DFT results

According to MACE-MPA-0 (machine-learned potential), BeCuS2 (#115) (remark: doubtful: the cell and its end members may not have kept one structure) has an energy relative to the composition-weighted average of BeS and CuS in their F-43m forms of 67.61 meV per atom.